Computed values

When triclinic Ca1 O2 Se1 (No. 1) (element: Se) is calculated with r²SCAN, with a core hole, the mean Se 3d5/2 binding energy with a core hole is 56.19 eV and the range of the Se 3d5/2 binding energies over the sites is 5.88 eV.

We ran r²SCAN, with a core hole on trigonal Al2 Br2 Sc1 Se3 (No. 164) (element: Se) and found that its mean Se 3d5/2 binding energy with a core hole is 53.80 eV and its range of the Se 3d5/2 binding energies over the sites is 2.46 eV.

When monoclinic H2 Se3 Ti1 (No. 4) (element: Se) is calculated with r²SCAN, with a core hole, the mean Se 3d5/2 binding energy with a core hole is 53.98 eV and the range of the Se 3d5/2 binding energies over the sites is 2.08 eV.